Calculations on HgZnSn2Sb4 (Fmm2) with GAM (remark: doubtful: it includes the strain energy of another functional's geometry) yield a ΔE relative to the I-4 configuration of 8.423 meV/atom. Calculations on Ag<sub>2</sub>CuPS<sub>4</sub> (Ama2, orthorhombic) with GGA-PBEsol yield a ΔE relative to the I-4 configuration of 11.02 meV/atom. Calculations on AuAlSnSe4 (C2) (C2 order) with HSE (remark: doubtful: it includes the strain energy of another functional's geometry) yield a ΔE relative to the I-4 configuration of 30.77 meV/atom. Calculations on InGa2AlSb4 (Aem2) with PBEsol+D3 (remark: doubtful: it includes the strain energy of another functional's geometry) yield a ΔE relative to the I-4 configuration of 1.948 meV/atom. Calculations on Ag<sub>2</sub>CuNTe<sub>4</sub> (I-42m, tetragonal) with WC (remark: doubtful: it includes the strain energy of another functional's geometry) yield a ΔE relative to the I-4 configuration of 48.26 meV/atom. Calculations on BeZnSiGeAs<sub>4</sub> (C2, monoclinic) (ordered C2 structure) with HSE yield a ΔE relative to the I-4 configuration of -3.918 meV/atom. Calculations on ordered Sn<sub>0.25</sub>Ge<sub>0.5</sub>Si<sub>0.25</sub>C (Ama2, orthorhombic) with r²SCAN yield a ΔE relative to the I-4 configuration of 27.07 meV/atom. Calculations on Ga2Sn4BiAs (P1) with LDA (remark: doubtful: it includes the strain energy of another functional's geometry) yield a ΔE relative to the I-4 configuration of 6.573 meV/atom.